Calculated properties

| Compound | System | Functional | Remark | Result |
|---|---|---|---|---|
| ZrBr$_4$* + SiI$_3$* → ZrBr$_3$* + SiBrI$_3$* over Si-terminated ZrSi$_2$(021), with the axes ordered c < a < b | - | rev-vdW-DF2 | this method puts whole depositions too far uphill; an adsorbed state has a lower form, perhaps behind a barrier | Δ$_r$E for separately adsorbed species 0.79 eV |
| non-crystalline Y$_2$Si$_2$O$_7$ | reaction Si-O + NH3 → Si-NH2 + H-O of one molecule with one Si-O bond, at a typical 1.64 Å Si–O bond (attacked Si with CN = 4 to O, leaving O bound to 1 Si + 2 Y, angles 121° and 128° to the bond), initial state with the molecule next to it | r²SCAN+rVV10 | a learned potential made the glass; other bonds change too | net charge on the attacked Si by Bader partitioning 3.20 e; net atomic charge of the leaving O from Bader analysis -1.56 e; AIM charge on the nitrogen atom from the reactant molecule -1.34 e; Bader charge on the transferred H atom 0.44 e |
| Li-Hf co-doped h-BN-like GaN (4.17% Li, 8.33% Hf of cation sites), constrained to be planar | zero stress, one Ga$_{42}$Hf$_4$Li$_2$N$_{48}$ special quasirandom structure (SQS) | HSE06 on r²SCAN+rVV10 geometries | not checked against measurements | VBM relative to wurtzite, aligned at the anions 0.29 eV; CBO with respect to the wurtzite phase (anion-aligned, positive if higher than in wurtzite) -0.03 eV |
| Si vacancy with 2 N in place of 2 C beside it near the interface of nitrided SiO2 on the polar faces of 4H-SiC | 3.2 Å into the 4H-SiC from interface 1 (4H-SiC Si face (0001), SiO$_2$ nitrided) | HISS | one site in one model; shallow levels aren't counted; a broken-symmetry spin state | thermodynamically stable charge state with E$_F$ at the 4H-SiC valence band maximum 0.00 e; stable charge state for E$_F$ at the 4H-SiC conduction band minimum -2 e |